Simulation summary

Q: What does OFR2 give for Ta2WMo6 [C2/m, no. 12] (remark: doubtful: it includes the strain energy of another functional's geometry)?
A: The ΔH_f is -0.09 eV/atom.

Task: estimate the LAK result for ordered Hf0.25Zr0.75IrSb [P-42m, no. 111] (remark: doubtful: it includes the strain energy of another functional's geometry).
Answer: ΔH_f -0.82 eV/atom

Q: What does PBEsol give for Ti4CO [I41md, no. 109]?
A: The ΔH_f is -1.36 eV/atom.

Task: estimate the LDA result for a freestanding sheet of Sn2ZnO3 [Pmmn, no. 59] (1 layer thick).
Answer: ΔH_f -1.25 eV/atom